crystal & space group & method & result \\
\hline
Tl4Sn5S12 & P-1 & the study of doping limits (r²SCAN+rVV10, against HSE06's band edges) & n-type doping limit below the CBM 0.09 eV; p-type pinning energy relative to the VBM 0.72 eV \\
potassium tetraperoxovanadate(V) & I$\bar{4}$2m, #121 & the study of doping limits (r²SCAN, against HSE06's band edges) & n-type doping limit below the CBM 1.35 eV \\
Ru$_3$SeS$_5$ & Pmn2$_1$, #31 & the study of doping limits (r²SCAN, against HSE06's band edges) & n-type doping limit below the CBM -0.75 eV; p-type pinning energy relative to the VBM -0.66 eV \\
KSiAsTe & P2$_1$/c, #14 & the study of doping limits (r²SCAN, against HSE06's band edges) & n-type doping limit below the CBM 0.36 eV \\
CdIn4P4Se & R3m & the study of doping limits (r²SCAN+rVV10, against HSE06's band edges) & n-type doping limit below the CBM -0.11 eV; p-type pinning energy relative to the VBM 0.47 eV \\
SnIn$_2$ZnP$_4$ & I$\bar{4}$2m, #121 & the study of doping limits (r²SCAN, against HSE06's band edges) & n-type doping limit below the CBM 0.19 eV; p-type pinning energy relative to the VBM 0.38 eV; higher of the two doping limits, each measured into the gap from its band edge 0.38 eV \\
Sc$_2$Ag$_3$YS$_6$ & P31m, #157 & the study of doping limits (r²SCAN, against HSE06's band edges) & n-type doping limit below the CBM 1.19 eV \\
indium(II) selenide & R3m, #160 & the study of doping limits (r²SCAN+rVV10, against HSE06's band edges) & n-type doping limit below the CBM -0.72 eV; p-type pinning energy relative to the VBM -0.42 eV; higher of the two doping limits, each measured into the gap from its band edge -0.42 eV \\
ordered MgSn$_{0.5}$Si$_{0.5}$As$_2$ & I$\bar{4}$, #82 & the study of doping limits (r²SCAN+rVV10, against HSE06's band edges) & n-type doping limit below the CBM 0.28 eV; p-type pinning energy relative to the VBM 0.46 eV \\
Nb$_4$CuLa$_8$Na$_3$O$_{24}$ & P$\bar{1}$, #2 & the study of doping limits (r²SCAN, against HSE06's band edges) & n-type doping limit below the CBM 2.58 eV \\
Al4SiC4 & P63mc & the study of doping limits (r²SCAN, against HSE06's band edges) & n-type doping limit below the CBM 0.81 eV; minimum of the electron and hole doping limits 0.81 eV \\
InGa2O3N & C2/m & the study of doping limits (r²SCAN, against HSE06's band edges) & n-type doping limit below the CBM -0.89 eV; p-type pinning energy relative to the VBM 2.57 eV \\